Calculated properties

According to r²SCAN, the (0001) surface plane of Hf5NiSn3 intermetallic (P63/mcm, no. 193) (top layer a half layer of Hf2Ni, then Hf3Sn3) has a scalar surface stress ½ Tr f (positive if tensile) of 1.6 N/m.
At the r2SCAN+rVV10 level, the (01-12) surface of Ba4O3 (R-3m) (ending in half a plane of O over Ba) shows a scalar surface stress ½ Tr f (positive if tensile) of 0.0 N/m.
According to r²SCAN, zirconium monosulfide (001) (P4/nmm, no. 129) (top layer S, then Zr) has a scalar surface stress ½ Tr f (positive if tensile) of 1.6 N/m.
At the r²SCAN level, the (100) surface plane of calcium platinum boride (Ca2Pt6B) (Fm-3m, no. 225) (top layer a half layer of Ca2Pt2, then Pt4B) shows a scalar surface stress ½ Tr f (positive if tensile) of 0.8 N/m.